Simulation summary

ordered Mg0.875Zn0.125Se0.75Te0.25 (space group Amm2, No. 38)
functional: DFT (PBEsol)
enthalpy of formation: -1.03 eV/atom

Ge2Sc2S5 (space group P-3m1, No. 164)
functional: DFT (PBE)
remark: doubtful: it includes the strain energy of another functional's geometry
enthalpy of formation: -1.12 eV/atom

BAl3As4 (space group Amm2, No. 38)
functional: PET-MAD-S 1.6 (machine-learned potential)
enthalpy of formation: -0.32 eV/atom

wurtzite Si0.5Ge0.5
functional: DFT (PBE)
enthalpy of formation: 0.06 eV/atom

CdTiN2 (space group R-3m, No. 166)
functional: PET-OMat-S (machine-learned potential)
enthalpy of formation: -0.57 eV/atom

Ge2MnS4, sheet
functional: PET-OMat-S (machine-learned potential)
remark: doubtful: it includes the strain energy of another functional's geometry
enthalpy of formation: -0.36 eV/atom

Zn3AlGaO6 (space group R3m, No. 160)
functional: SevenNet-l3i5+D3(BJ) (machine-learned potential)
enthalpy of formation: -1.90 eV/atom

KBiO2 (space group R-3m, No. 166)
functional: DFT-LDA
enthalpy of formation: -1.54 eV/atom

CdZnO2 (space group Pmc21)
functional: DFT (PBEsol)
enthalpy of formation: -1.25 eV/atom

Ta2V3CN4 (space group I4/mmm)
functional: DFT (PBEsol)
enthalpy of formation: -1.00 eV/atom

ordered CoPdGe0.5Si1.5 (space group Pm, No. 6)
functional: DFT (PBE)
remark: doubtful: it includes the strain energy of another functional's geometry
enthalpy of formation: -0.46 eV/atom

hexagonal BaZrSe3 (space group P63/mmc)
functional: DFT (PBE)
remark: doubtful: it includes the strain energy of another functional's geometry
enthalpy of formation: -1.62 eV/atom

scheelite-type yttrium vanadate
functional: DFT (PBEsol)
enthalpy of formation: -3.10 eV/atom

LaLuAl2O6 (space group P4/mmm, No. 123)
functional: DFT-LDA
enthalpy of formation: -3.59 eV/atom

HfRuMoN3 (space group I4mm, No. 107)
functional: PET-OMat-S (machine-learned potential)
enthalpy of formation: -0.48 eV/atom

CuZn2O3 (space group C2)
functional: DFT (PBEsol)
enthalpy of formation: -1.10 eV/atom